{"compound": "rhombohedral RaAsH", "space_group": "#160", "method": "r2SCAN+rVV10", "distance to the next valence band [eV]": 0.00}
{"compound": "Pr2GeI2", "space_group": "P-3m1", "method": "r2SCAN+rVV10", "distance to the next valence band [eV]": 0.00}